Formula  Space group  Case  Theory  Smallest-magnitude principal value of the ¹³C hyperfine tensor [MHz]  ¹³C hyperfine tensor eigenvalue with the second-largest absolute value [MHz]  ¹³C hyperfine tensor eigenvalue with the largest absolute value [MHz]  Core spin-polarisation contribution to the ¹³C Fermi contact term [MHz]
4H-SiC  P63mc  Mg on Si's site, 4H polytype, charge +1, spin 3/2, on the quasi-cubic site of Si, about C3v symmetry, nucleus: C with 4 Si at 1.88 to 1.90 Å, 2.93 Å from the atom with the most spin, mean of 3 alike  HSE06  1.93  2.08  7.83  -2.06